formula	system	functional	remark	result
amorphous InGaZnO4 of low density (5.24 g/cm³)	O atom (neighbours Ga at 1.86 Å (which has 4 O), In at 2.20 Å (5 O), In at 2.32 Å (5 O), In at 2.43 Å (5 O); 2.75 Å from the defect) at an O vacancy holding one H (charge +1; as H on metal; the missing O was bonded to 1 In, 1 Ga and 1 Zn; nearest metals Zn at 1.8 Å, In at 2.0 Å, Ga at 2.8 Å, Zn at 3.0 Å and Zn at 3.3 Å)	r2SCAN meta-GGA	not checked against measurements; a learned potential made the glass; the structure isn't a minimum in HSE06; without the cell's charged background, about 0.2 eV higher per unit of positive charge; with the core hole its sign may differ	O 1s binding energy shift in the initial-state approximation, relative to the O mean in the pristine film 0.33 eV; initial-state oxygen 1s core-electron binding energy minus that of the same atom without the defect 0.32 eV
amorphous In-Ga oxide (In:Ga = 1:1)	O atom (bonded to 1 In and 2 Ga; 2.55 Å from the defect) at an O vacancy holding one H (charge -1; as H on metal; the missing O was bonded to 3 In and 1 Ga; nearest metals Ga at 1.7 Å, In at 1.8 Å, In at 2.5 Å, Ga at 3.6 Å and Ga at 3.7 Å)	r2SCAN meta-GGA	not checked against measurements; a learned potential made the glass; metals trap two of the electrons, and in HSE06 such forms are almost never as stable as charge +1; without the cell's charged background, about 0.2 eV higher per unit of positive charge; with the core hole its sign may differ	O 1s binding energy shift in the initial-state approximation, relative to the O mean in the pristine film -0.13 eV; initial-state oxygen 1s core-electron binding energy minus that of the same atom without the defect 0.28 eV
amorphous In-Zn oxide (In:Zn = 1:3)	O atom (bonded to 4 Zn; 3.45 Å from the defect) at an O vacancy (charge 0; the missing O was bonded to 4 Zn; nearest metals Zn at 1.5 Å, Zn at 1.9 Å, Zn at 2.2 Å, Zn at 2.3 Å and Zn at 3.3 Å)	r2SCAN meta-GGA	not checked against measurements; a learned potential made the glass; includes a lasting rearrangement of the glass; with the core hole its sign may differ	O 1s binding energy shift in the initial-state approximation, relative to the O mean in the pristine film 0.19 eV; initial-state oxygen 1s core-electron binding energy minus that of the same atom without the defect 0.13 eV
amorphous 4:1:1 indium-gallium-zinc oxide	O atom (bonded to 4 In; 2.71 Å from the defect) at an O vacancy holding two H (charge 0; as two H on metals; the missing O was bonded to 3 In and 1 Zn; nearest metals In at 2.1 Å, In at 2.1 Å, In at 2.1 Å, In at 3.3 Å and In at 3.8 Å)	r2SCAN meta-GGA	not checked against measurements; a learned potential made the glass; includes a lasting rearrangement of the glass; with the core hole its sign may differ	O 1s binding energy shift in the initial-state approximation, relative to the O mean in the pristine film -0.10 eV; initial-state oxygen 1s core-electron binding energy minus that of the same atom without the defect -0.55 eV
amorphous ternary oxide containing indium and gallium in a mole ratio of 3 to 1	O atom (bonded to 4 In; 2.94 Å from the defect) at an O vacancy (charge +2; the missing O was bonded to 4 In; nearest metals In at 2.4 Å, In at 2.5 Å, In at 2.6 Å, In at 3.1 Å and In at 3.2 Å)	r2SCAN meta-GGA	not checked against measurements; a learned potential made the glass; includes a lasting rearrangement of the glass; without the cell's charged background, about 0.2 eV higher per unit of positive charge; with the core hole its sign may differ	O 1s binding energy shift in the initial-state approximation, relative to the O mean in the pristine film 0.16 eV; initial-state oxygen 1s core-electron binding energy minus that of the same atom without the defect 0.24 eV
amorphous 3:1:2 indium-gallium-zinc oxide	O atom (bonded to 3 In and 1 Ga; 3.76 Å from the defect) at an O vacancy (charge +2; the missing O was bonded to 2 In, 1 Ga and 1 Zn; nearest metals In at 2.1 Å, In at 2.3 Å, Ga at 2.4 Å, Zn at 2.9 Å and Ga at 3.3 Å)	r2SCAN meta-GGA	not checked against measurements; a learned potential made the glass; includes a lasting rearrangement of the glass; without the cell's charged background, about 0.2 eV higher per unit of positive charge; with the core hole its sign may differ	O 1s binding energy shift in the initial-state approximation, relative to the O mean in the pristine film 0.18 eV; initial-state oxygen 1s core-electron binding energy minus that of the same atom without the defect -0.27 eV
amorphous In-Ga-Zn oxide (In:Ga:Zn = 1:3:2)	O atom (bonded to 1 In, 1 Ga and 1 Zn; 3.29 Å from the defect) at interstitial H (charge +1; as a hydroxyl; nearest metals Zn at 2.4 Å, Ga at 2.4 Å, In at 2.7 Å, Zn at 3.1 Å and In at 3.1 Å)	r2SCAN meta-GGA	not checked against measurements; a learned potential made the glass; without the cell's charged background, about 0.2 eV higher per unit of positive charge; with the core hole its sign may differ	O 1s binding energy shift in the initial-state approximation, relative to the O mean in the pristine film 0.24 eV; initial-state oxygen 1s core-electron binding energy minus that of the same atom without the defect 0.37 eV
amorphous In-Ga-Zn oxide (In:Ga:Zn = 4:2:3)	O atom (bonded to 3 In and 1 Zn; 3.91 Å from the defect) at interstitial H (charge -1; as a hydroxyl; nearest metals In at 2.6 Å, In at 2.7 Å, In at 2.8 Å, In at 2.8 Å and Zn at 3.1 Å)	r2SCAN meta-GGA	not checked against measurements; a learned potential made the glass; it may ionize in a larger cell; metals trap two of the electrons, and in HSE06 such forms are almost never as stable as charge +1; includes a lasting rearrangement of the glass; without the cell's charged background, about 0.2 eV higher per unit of positive charge; with the core hole its sign may differ	O 1s binding energy shift in the initial-state approximation, relative to the O mean in the pristine film 0.60 eV; initial-state oxygen 1s core-electron binding energy minus that of the same atom without the defect -0.12 eV
amorphous ternary oxide containing indium and gallium in a mole ratio of 1 to 2	O atom (bonded to 1 In and 2 Ga; 2.72 Å from the defect) at an O vacancy holding two H (charge +2; as one H on metal and a hydroxyl; the missing O was bonded to 4 Ga; nearest metals Ga at 1.8 Å, Ga at 2.0 Å, Ga at 2.2 Å, Ga at 2.2 Å and Ga at 3.3 Å)	r2SCAN meta-GGA	not checked against measurements; a learned potential made the glass; without the cell's charged background, about 0.2 eV higher per unit of positive charge; with the core hole its sign may differ	O 1s binding energy shift in the initial-state approximation, relative to the O mean in the pristine film 0.24 eV; initial-state oxygen 1s core-electron binding energy minus that of the same atom without the defect -0.15 eV
amorphous ternary oxide containing indium and zinc in a mole ratio of 1 to 1	O atom (bonded to 3 In and 1 Zn; 2.90 Å from the defect) at an O vacancy holding two H (charge +2; as one H on metal and a hydroxyl; the missing O was bonded to 3 In and 1 Zn; nearest metals Zn at 1.9 Å, In at 2.2 Å, In at 2.2 Å, In at 2.7 Å and Zn at 3.3 Å)	r2SCAN meta-GGA	not checked against measurements; a learned potential made the glass; the structure isn't a minimum in HSE06; without the cell's charged background, about 0.2 eV higher per unit of positive charge; with the core hole its sign may differ	O 1s binding energy shift in the initial-state approximation, relative to the O mean in the pristine film 0.19 eV; initial-state oxygen 1s core-electron binding energy minus that of the same atom without the defect -0.12 eV
amorphous In-Ga-Zn oxide (In:Ga:Zn = 5:1:3)	O atom (bonded to 2 In and 2 Zn; 3.99 Å from the defect) at an O vacancy (charge +2; the missing O was bonded to 3 In; nearest metals In at 2.3 Å, In at 2.6 Å, In at 2.6 Å, Zn at 2.9 Å and In at 2.9 Å)	r2SCAN meta-GGA	not checked against measurements; a learned potential made the glass; without the cell's charged background, about 0.2 eV higher per unit of positive charge; with the core hole its sign may differ	O 1s binding energy shift in the initial-state approximation, relative to the O mean in the pristine film 0.03 eV; initial-state oxygen 1s core-electron binding energy minus that of the same atom without the defect 0.07 eV
a-In2O3	O atom (neighbours In at 2.12 Å (which has 5 O), In at 2.15 Å (6 O), In at 2.19 Å (5 O), In at 2.20 Å (5 O)), pristine, quenched model 4	r2SCAN meta-GGA	not checked against measurements; a learned potential made the glass	O 1s binding energy shift in the initial-state approximation, relative to the O mean in the pristine film 0.51 eV
amorphous 1:4:1 indium-gallium-zinc oxide	O atom (neighbours Ga at 1.85 Å (which has 4 O), Ga at 1.87 Å (4 O), Zn at 1.97 Å (5 O); 2.51 Å from the defect) at interstitial H (charge -1; as H on metal; nearest metals Ga at 1.6 Å, Zn at 2.5 Å, Ga at 2.7 Å, In at 2.9 Å and In at 3.3 Å)	r2SCAN meta-GGA	not checked against measurements; a learned potential made the glass; usually not the lowest form at this charge; without the cell's charged background, about 0.2 eV higher per unit of positive charge; with the core hole its sign may differ	O 1s binding energy shift in the initial-state approximation, relative to the O mean in the pristine film 0.24 eV; initial-state oxygen 1s core-electron binding energy minus that of the same atom without the defect -1.08 eV
Al2O3 on Ga-terminated GaAs(001)	model's only O atom bonded to two Al in the amorphous Al2O3 in a stack	PBEsol on HSE06 geometries	atoms' shifts narrowly missed their lab check; one small model of the interface	initial-state O 1s core-level shift relative to the mean line inside amorphous Al2O3 -1.79 eV
amorphous In-Zn oxide (In:Zn = 1:2)	O atom (neighbours Zn at 1.89 Å (which has 4 O), Zn at 1.89 Å (4 O), In at 2.03 Å (5 O); 2.69 Å from the defect) at an O vacancy holding one H (charge +1; as H on metal; the missing O was bonded to 1 In and 3 Zn; nearest metals Zn at 1.6 Å, Zn at 2.3 Å, In at 2.3 Å, Zn at 2.9 Å and Zn at 3.6 Å)	r2SCAN meta-GGA	not checked against measurements; a learned potential made the glass; includes a lasting rearrangement of the glass; without the cell's charged background, about 0.2 eV higher per unit of positive charge; with the core hole its sign may differ	O 1s binding energy shift in the initial-state approximation, relative to the O mean in the pristine film -0.26 eV; initial-state oxygen 1s core-electron binding energy minus that of the same atom without the defect -0.26 eV
amorphous In-Ga-Zn oxide (In:Ga:Zn = 2:2:1)	O atom (bonded to 1 In and 2 Ga; 3.94 Å from the defect) at interstitial H (charge -1; as a hydroxyl; nearest metals Ga at 2.3 Å, In at 2.4 Å, In at 2.4 Å, Zn at 2.5 Å and Ga at 2.5 Å)	r2SCAN meta-GGA	not checked against measurements; a learned potential made the glass; it may ionize in a larger cell; metals trap two of the electrons, and in HSE06 such forms are almost never as stable as charge +1; without the cell's charged background, about 0.2 eV higher per unit of positive charge; with the core hole its sign may differ	O 1s binding energy shift in the initial-state approximation, relative to the O mean in the pristine film 0.06 eV; initial-state oxygen 1s core-electron binding energy minus that of the same atom without the defect 0.10 eV
a-Ga2O3	O atom (neighbours Ga at 1.83 Å (which has 4 O), Ga at 1.88 Å (4 O), Ga at 2.01 Å (5 O)), pristine, quenched model 4	r2SCAN meta-GGA	not checked against measurements; a learned potential made the glass	O 1s binding energy shift in the initial-state approximation, relative to the O mean in the pristine film 0.38 eV
amorphous ternary oxide containing gallium and zinc in a mole ratio of 2 to 1	O atom (bonded to 2 Ga and 1 Zn; 2.90 Å from the defect) at an O vacancy (charge 0; the missing O was bonded to 3 Ga; nearest metals Ga at 1.4 Å, Ga at 1.6 Å, Ga at 2.3 Å, Zn at 3.2 Å and Ga at 3.3 Å)	r2SCAN meta-GGA	not checked against measurements; a learned potential made the glass; with the core hole its sign may differ	O 1s binding energy shift in the initial-state approximation, relative to the O mean in the pristine film 0.01 eV; initial-state oxygen 1s core-electron binding energy minus that of the same atom without the defect 0.01 eV
amorphous 2:1:1 indium-gallium-zinc oxide	O atom (bonded to 3 In; 2.84 Å from the defect) at interstitial H (charge -1; as H on metal; nearest metals Ga at 1.5 Å, In at 2.3 Å, In at 2.9 Å, In at 3.1 Å and In at 3.3 Å)	r2SCAN meta-GGA	not checked against measurements; a learned potential made the glass; usually not the lowest form at this charge; includes a lasting rearrangement of the glass; without the cell's charged background, about 0.2 eV higher per unit of positive charge; with the core hole its sign may differ	O 1s binding energy shift in the initial-state approximation, relative to the O mean in the pristine film -0.33 eV; initial-state oxygen 1s core-electron binding energy minus that of the same atom without the defect -0.17 eV
amorphous 1:2:1 indium-gallium-zinc oxide	O atom (bonded to 1 In, 1 Ga and 1 Zn; 3.40 Å from the defect) at an O vacancy (charge +2; the missing O was bonded to 2 In and 1 Ga; nearest metals In at 2.4 Å, Ga at 2.6 Å, Ga at 2.8 Å, In at 3.0 Å and Ga at 3.2 Å)	r2SCAN meta-GGA	not checked against measurements; a learned potential made the glass; without the cell's charged background, about 0.2 eV higher per unit of positive charge; with the core hole its sign may differ	O 1s binding energy shift in the initial-state approximation, relative to the O mean in the pristine film 0.02 eV; initial-state oxygen 1s core-electron binding energy minus that of the same atom without the defect 0.17 eV
amorphous 1:3:6 indium-gallium-zinc oxide	O atom (bonded to 1 Ga and 3 Zn; 3.03 Å from the defect) at an O vacancy (charge +2; the missing O was bonded to 1 Ga and 3 Zn; nearest metals Zn at 2.0 Å, Zn at 2.5 Å, Zn at 2.7 Å, Ga at 2.8 Å and Ga at 3.1 Å)	r2SCAN meta-GGA	not checked against measurements; a learned potential made the glass; includes a lasting rearrangement of the glass; without the cell's charged background, about 0.2 eV higher per unit of positive charge; with the core hole its sign may differ	O 1s binding energy shift in the initial-state approximation, relative to the O mean in the pristine film 0.60 eV; initial-state oxygen 1s core-electron binding energy minus that of the same atom without the defect 0.31 eV
amorphous 2:1:3 indium-gallium-zinc oxide	O atom (bonded to 2 In, 1 Ga and 1 Zn; 3.08 Å from the defect) at interstitial H (charge -1; as a hydroxyl; nearest metals Zn at 2.4 Å, Ga at 2.5 Å, In at 2.7 Å, In at 2.7 Å and In at 2.7 Å)	r2SCAN meta-GGA	not checked against measurements; a learned potential made the glass; metals trap two of the electrons, and in HSE06 such forms are almost never as stable as charge +1; includes a lasting rearrangement of the glass; without the cell's charged background, about 0.2 eV higher per unit of positive charge; with the core hole its sign may differ	O 1s binding energy shift in the initial-state approximation, relative to the O mean in the pristine film 0.53 eV; initial-state oxygen 1s core-electron binding energy minus that of the same atom without the defect 0.09 eV
amorphous ternary oxide containing gallium and zinc in a mole ratio of 5 to 1	O atom (bonded to 3 Ga and 1 Zn; 2.62 Å from the defect) at interstitial H (charge -1; as H on metal; nearest metals Ga at 1.7 Å, Ga at 2.0 Å, Ga at 2.2 Å, Ga at 2.7 Å and Ga at 2.9 Å)	r2SCAN meta-GGA	not checked against measurements; a learned potential made the glass; usually not the lowest form at this charge; without the cell's charged background, about 0.2 eV higher per unit of positive charge; with the core hole its sign may differ	O 1s binding energy shift in the initial-state approximation, relative to the O mean in the pristine film 0.36 eV; initial-state oxygen 1s core-electron binding energy minus that of the same atom without the defect -0.07 eV
amorphous 1:1:2 indium-gallium-zinc oxide	O atom (bonded to 1 Ga and 2 Zn; 2.64 Å from the defect) at an O vacancy holding two H (charge 0; as two H on metals; the missing O was bonded to 3 In and 1 Zn; nearest metals In at 2.1 Å, Zn at 2.3 Å, In at 2.5 Å, In at 2.6 Å and Zn at 3.4 Å)	r2SCAN meta-GGA	not checked against measurements; a learned potential made the glass; includes a lasting rearrangement of the glass; with the core hole its sign may differ	O 1s binding energy shift in the initial-state approximation, relative to the O mean in the pristine film 0.17 eV; initial-state oxygen 1s core-electron binding energy minus that of the same atom without the defect -0.11 eV
amorphous ternary oxide containing indium and gallium in a mole ratio of 1 to 5	O atom (bonded to 3 Ga; 2.79 Å from the defect) at interstitial H (charge -1; as H on metal; nearest metals Ga at 1.6 Å, In at 2.5 Å, Ga at 3.0 Å, Ga at 3.2 Å and Ga at 3.5 Å)	r2SCAN meta-GGA	not checked against measurements; a learned potential made the glass; usually not the lowest form at this charge; without the cell's charged background, about 0.2 eV higher per unit of positive charge; with the core hole its sign may differ	O 1s binding energy shift in the initial-state approximation, relative to the O mean in the pristine film 0.45 eV; initial-state oxygen 1s core-electron binding energy minus that of the same atom without the defect -0.21 eV
amorphous ternary oxide containing indium and gallium in a mole ratio of 2 to 1	O atom (bonded to 2 In and 2 Ga; 3.65 Å from the defect) at an O vacancy holding two H (charge +2; as one H on metal and a hydroxyl; the missing O was bonded to 4 In; nearest metals In at 2.1 Å, In at 2.2 Å, In at 2.3 Å, In at 2.6 Å and In at 3.6 Å)	r2SCAN meta-GGA	not checked against measurements; a learned potential made the glass; without the cell's charged background, about 0.2 eV higher per unit of positive charge; with the core hole its sign may differ	O 1s binding energy shift in the initial-state approximation, relative to the O mean in the pristine film 0.41 eV; initial-state oxygen 1s core-electron binding energy minus that of the same atom without the defect 0.04 eV
amorphous In-Zn oxide (In:Zn = 2:1)	O atom (bonded to 3 In and 1 Zn; to 2 In and 1 Zn without the defect; 3.61 Å from the defect) at interstitial H (charge -1; as a hydroxyl; nearest metals In at 2.5 Å, Zn at 2.6 Å, In at 2.7 Å, In at 2.9 Å and In at 2.9 Å)	r2SCAN meta-GGA	not checked against measurements; a learned potential made the glass; it may ionize in a larger cell; metals trap two of the electrons, and in HSE06 such forms are almost never as stable as charge +1; includes a lasting rearrangement of the glass; without the cell's charged background, about 0.2 eV higher per unit of positive charge; with the core hole its sign may differ	O 1s binding energy shift in the initial-state approximation, relative to the O mean in the pristine film -0.04 eV; initial-state oxygen 1s core-electron binding energy minus that of the same atom without the defect 0.12 eV
TiN(001)/a-Al2O3/TiN(001) stack with 5.2 extra O atoms per nm²	model's only O atom bonded to two Al in the amorphous Al2O3 in a stack	PBEsol on r2SCAN geometries	atoms' shifts narrowly missed their lab check; one small model of the interface; the stack has a lower, rebuilt form; the shift's zero is unsure by a few tenths of an eV	initial-state O 1s binding-energy shift (relative to the mean line 3 to 5.5 Å from the metal in the amorphous Al2O3) -0.86 eV
amorphous 3:2:1 indium-gallium-zinc oxide	O atom (bonded to 3 In; 3.24 Å from the defect) at interstitial H (charge -1; as H on metal; nearest metals In at 1.7 Å, Zn at 2.8 Å, In at 3.1 Å, Ga at 3.2 Å and Ga at 3.2 Å)	r2SCAN meta-GGA	not checked against measurements; a learned potential made the glass; usually not the lowest form at this charge; without the cell's charged background, about 0.2 eV higher per unit of positive charge; with the core hole its sign may differ	O 1s binding energy shift in the initial-state approximation, relative to the O mean in the pristine film -0.68 eV; initial-state oxygen 1s core-electron binding energy minus that of the same atom without the defect -0.39 eV